Calculated properties

iridium (Fm-3m, cubic), substrate-free layer, 0.27 nm thick, parallel to the (110) plane, thickness of 2 atomic planes by PBEsol on rescaled r2SCAN geometries (remark: not checked against measurements) -> excess energy over the bulk crystal (0 K) 1.543 eV/atom, excess energy per nominal surface area (0 K) 2.38 J/m²
nickel monosilicide (Pnma, orthorhombic), unsupported nanowire of diameter 0.74 nm with its axis along [001], made, 20-atom Ni10Si10 repeat unit by PBEsol on rescaled r2SCAN geometries (remark: not checked against measurements; partly reconstructed from the ideal cut) -> excess energy over the bulk crystal (0 K) 0.905 eV/atom, excess energy per nominal surface area (0 K) 2.26 J/m²
ruthenium aluminide (Pm-3m, cubic), substrate-free layer, 0.84 nm thick, parallel to the (110) plane, thickness of 4 atomic planes by r2SCAN (remark: not checked against measurements; magnetic here, unlike the bulk, perhaps spuriously) -> excess energy over the bulk crystal (0 K) 0.475 eV/atom, excess energy per nominal surface area (0 K) 2.42 J/m²
cobalt disilicide (Fm-3m, cubic), substrate-free layer, 0.71 nm thick, parallel to the (100) plane, 5-atomic-layer slab with two Si-terminated surfaces by RPBE on rescaled r2SCAN geometries (remark: not checked against measurements) -> excess energy over the bulk crystal (0 K, surplus atoms referred to diamond Si) 0.364 eV/atom, excess energy per nominal surface area (0 K, surplus atoms referred to diamond Si) 1.61 J/m²